Calculated properties

When barium metasilicate (space group R-3m) is calculated with r2SCAN meta-GGA, the electronic permittivity by r2SCAN is 3.66.

When LuTiSbO6 (space group P312) is calculated with r2SCAN meta-GGA, the electronic permittivity by r2SCAN is 4.42.

When CsPbAs (space group P63mc) is calculated with r2SCAN meta-GGA, the electronic permittivity by r2SCAN is 10.06.

We ran r2SCAN meta-GGA on PbPtF6 (space group R-3) and found that its electronic permittivity by r2SCAN is 3.40.

When wurtzite-stannite copper cadmium germanium sulfide is calculated with r2SCAN meta-GGA, the electronic permittivity by r2SCAN is 7.84.

When TlTaB2O6 (space group Pmn21) is calculated with r2SCAN meta-GGA, the electronic permittivity by r2SCAN is 3.63.

When ordered Cs0.5Rb0.5LuO2 (space group Pnma) is calculated with r2SCAN meta-GGA, the electronic permittivity by r2SCAN is 3.75.

We ran r2SCAN meta-GGA on Li3AuC4 (space group R-3m) and found that its electronic permittivity by r2SCAN is 4.40.

When tetragonal strontium zirconate is calculated with r2SCAN meta-GGA, the electronic permittivity by r2SCAN is 4.25.

When Li2MgSiSe4 (space group Pmn21) is calculated with r2SCAN meta-GGA, the electronic permittivity by r2SCAN is 4.48.

When lanthanum borate (space group R-3c) is calculated with r2SCAN meta-GGA, the electronic permittivity by r2SCAN is 3.26.

We ran r2SCAN meta-GGA on Ba(BF4)2 (space group C2/m) and found that its electronic permittivity by r2SCAN is 2.01.

When Li2Cu2ThS4 (space group R-3m) is calculated with r2SCAN meta-GGA, the electronic permittivity by r2SCAN is 7.30.

We ran r2SCAN meta-GGA on Rb6(As2O7)(ClO4)2 (space group R-3m) and found that its electronic permittivity by r2SCAN is 2.30.

When Cs2Ag2ZrTe4 (space group C222) is calculated with r2SCAN meta-GGA, the electronic permittivity by r2SCAN is 5.70.

We ran r2SCAN meta-GGA on ilmenite-type TlSbO3 and found that its electronic permittivity by r2SCAN is 4.25.